Calculated properties

crystal  system  functional  remark  total electron-impact ionization cross section at 12 eV [Å²]  total electron-impact ionization cross section at 15 eV [Å²]  total electron-impact ionization cross section at 20 eV [Å²]  total electron-impact ionization cross section at 30 eV [Å²]  total electron-impact ionization cross section at 50 eV [Å²]  total electron-impact ionization cross section at 70 eV [Å²]
gaseous Zn(CF3)2  name: bis(trifluoromethyl)zinc  binary-encounter-Bethe (BEB) theory on Hartree-Fock orbitals with an ωB97M-V threshold  not checked against measurements  0.0451  0.288  1.05  3.99  7.81  9.62
gaseous WO2(OMe)2  name: dimethoxodioxotungsten  binary-encounter-Bethe (BEB) theory on Hartree-Fock orbitals with an ωB97M-V threshold  not checked against measurements; Hartree-Fock's electronic state may differ from DFT's  0.0955  0.757  3.21  7.80  12.3  13.8
gaseous SiCl3(OSiH3)  name: trichloro(siloxy)silane  binary-encounter-Bethe (BEB) theory on Hartree-Fock orbitals with an ωB97M-V threshold  not checked against measurements  0.0350  1.21  4.93  10.4  15.0  15.9
gaseous SiCl3Br  name: bromotrichlorosilane  binary-encounter-Bethe (BEB) theory on Hartree-Fock orbitals with an ωB97M-V threshold  not checked against measurements  0.195  1.63  5.35  10.4  14.3  15.0
gaseous Zr(NCO)(OMe)3  name: (isocyanato)trimethoxozirconium  binary-encounter-Bethe (BEB) theory on Hartree-Fock orbitals with an ωB97M-V threshold  not checked against measurements; Hartree-Fock's electronic state may differ from DFT's  0.378  1.89  5.43  11.9  18.0  20.0
gaseous ZrCl4(PH3)  name: tetrachloro(phosphine)zirconium  binary-encounter-Bethe (BEB) theory on Hartree-Fock orbitals with an ωB97M-V threshold  not checked against measurements; Hartree-Fock's electronic state may differ from DFT's  0.211  2.07  7.23  13.8  19.0  19.9
gaseous CrF3  name: chromium trifluoride  binary-encounter-Bethe (BEB) theory on Hartree-Fock orbitals with an ωB97M-V threshold  not checked against measurements; Hartree-Fock's electronic state may differ from DFT's  0.00494  0.0605  0.483  2.17  4.07  4.96
gaseous SnMeBr3  name: tribromo(methyl)tin  binary-encounter-Bethe (BEB) theory on Hartree-Fock orbitals with an ωB97M-V threshold  not checked against measurements  0.567  3.33  7.96  13.6  17.5  17.8
gaseous TaF4(OSiMe3)  name: tetrafluoro(trimethylsiloxo)tantalum  binary-encounter-Bethe (BEB) theory on Hartree-Fock orbitals with an ωB97M-V threshold  not checked against measurements; Hartree-Fock's electronic state may differ from DFT's  0.186  0.819  3.80  10.0  16.0  18.1
gaseous ZnH(OH)  name: hydrido(hydroxo)zinc  binary-encounter-Bethe (BEB) theory on Hartree-Fock orbitals with an ωB97M-V threshold  not checked against measurements  0.119  0.698  1.71  3.20  4.58  5.03
gaseous NiOBr  name: bromooxonickel  binary-encounter-Bethe (BEB) theory on Hartree-Fock orbitals with an ωB97M-V threshold  not checked against measurements; its ionization threshold is unsure; Hartree-Fock's electronic state may differ from DFT's  0.376  1.46  3.26  5.58  7.48  7.91
gaseous HfCl2Br2  name: dibromodichlorohafnium  binary-encounter-Bethe (BEB) theory on Hartree-Fock orbitals with an ωB97M-V threshold  not checked against measurements; Hartree-Fock's electronic state may differ from DFT's  0.131  2.02  6.56  12.0  16.0  16.6